DFT results

* YLuVAsO8 [I-4m2, #119]: r2SCAN+D3(BJ)-ATM conduction-band effective mass 2.14 m0
* Li2YScI8 [C2/m, #12]: rVV10 (remark: doubtful) conduction-band effective mass 1.00 m0
* B2NP [Pmn2_1, #31]: GFN1-xTB (tight binding) (remark: doubtful) conduction-band effective mass 1.65 m0
* Tl2Pb2S3 [C2/m, #12]: vdW-DF-cx (remark: doubtful: the gap is so narrow that the bands may be inverted) conduction-band effective mass 0.18 m0
* PbCd4TeSe4 [Cm, #8]: LDA conduction-band effective mass 0.31 m0
* half-Heusler NbFeBi [F-43m]: TASK conduction-band effective mass 0.36 m0
* Zn6S3Se2Te [P-4m2, #115]: GGA-PBEsol conduction-band effective mass 0.13 m0
* Cs2NaIrCl6 [Fm-3m, #225]: WC conduction-band effective mass 0.66 m0
* Mg2CdZn2O5 [R3m, #160]: BEEF-vdW conduction-band effective mass 0.22 m0
* Zn4Hf3SnO12 [P-1, #2]: GGA-PBEsol conduction-band effective mass 0.30 m0
* Ga2Al2P3N [P3m1, #156]: HSE (remark: doubtful: the gap is so narrow that the bands may be inverted) conduction-band effective mass 0.12 m0
* ordered ReAs1.5P2.5 [P1, #1]: HISS conduction-band effective mass 0.26 m0